Calculated properties

one Br atom on free-standing monolayer h-BN with a six-atom hole (one ring) | r2SCAN+rVV10 (remark: not checked against measurements; roughly relaxed, and needn't be a minimum or a saddle) | energy relative to the free atom (held at the neck of the widest channel): -2.41 eV
Zr adatom on suspended single-layer 1H-MoS2 with a single Re_Mo substitution | r2SCAN+rVV10 (remark: this method missed its lab check) | energy relative to the free atom (at the transition state for passing through): -1.60 eV | energy relative to bulk Zr (at the transition state for passing through): 4.36 eV | energy relative to an adatom on the pristine sheet (at the transition state for passing through): 1.36 eV
Zr adatom on a free-standing 1T-TiS2 monolayer containing a single top-layer S vacancy | RPBE on r2SCAN+rVV10 geometries (remark: the same calculation in r2SCAN+rVV10 missed its lab check; the atom pulls one of the sheet's from its place) | energy relative to the free atom (at the transition state for passing through): -4.73 eV | energy relative to an adatom on the pristine sheet (at the transition state for passing through): 1.43 eV